Within DFT-r2SCAN, F diffusion along the Σ5 (001) twist grain boundary in fcc Ir (remark: this method missed its lab check) is found to have an Em of the substitutional F–Ir vacancy pair along [310] of 1.91 eV, an Em of the substitutional F–Ir vacancy pair along [1̄30] of 1.92 eV, an activation energy for migration of interstitial F along [310] of 1.53 eV and an activation energy for migration of interstitial F along [1̄30] of 1.75 eV.